Simulation summary

Compound  Space group  Functional  Computed band gap [eV]
Pd4Au4Bi  C2/m  HISS  0.00